NbN (P6̄2m, hexagonal), (112̄1)-oriented surface by r2SCAN → surface energy per unit area 2.72 J/m²